Calculated properties

When SrLa₂InN in P4/mmm is calculated with r²SCAN+SOC, the density of states N(E) averaged over approximately EF ± 0.2 eV is 0.482 states/eV per atom.
When HgZn₃Se₂Te₂ in P3m1 (-1.5% uniaxial strain parallel to [112̄0]) is calculated with SevenNet-0+D3(BJ) (machine-learned potential), the mean atomic volume is 26.8 Å³ per atom.
When MgZnSe₂ in R3̄m is calculated with AM05 (remark: doubtful: the gap is so narrow that the bands may be inverted), the electron band mass is 0.22 m_0.
We ran HSE06 on Au₂SnSTe₂ in P3m1 and found that its formation enthalpy is -0.03 eV/atom.
We ran HSE06 on Rh₂In₂Sn in P3̄m1 and found that its density of states N(E) averaged over approximately EF ± 0.2 eV is 0.338 states/eV per atom.
When Cd₅Sn₃Se₈ in R3̄m (-3% biaxial strain parallel to (0001)) is calculated with r²SCAN+SOC, the density of states N(E) averaged over approximately EF ± 0.4 eV is 0.137 states/eV per atom.
We ran MACE-MPA-0 (machine-learned potential) on In₃GaAlAs₅ in Cm and found that its formation enthalpy is -0.30 eV/atom.
We ran SevenNet-l3i5 (machine-learned potential) on In₃Al₂N₂As₃ in R3m and found that its mean atomic volume is 20.9 Å³ per atom.